Formula; Case; Theory; Remark; Shortest bond length Ni-Si [Å]; Longest bond length Ni-Si [Å]; Bond length Ni-Si (to the adsorbate) [Å]
bare, unpassivated NiSi(010) (space group No. 62, Pnma setting, b shortest); "surface Ni atom (bonded to 4 Si, and to Si of the adsorbate; level with the adsorbate-free surface's top heavy atom) beside reacted SiCl2 (split into ClSi (on Ni and Si) and Cl (on Si)), 0.89 nm⁻² coverage"; r2SCAN+rVV10; "the thin slab distorts; the surface is metastable, as it has a lower form; other products may be lower"; 2.24; 2.35; 2.35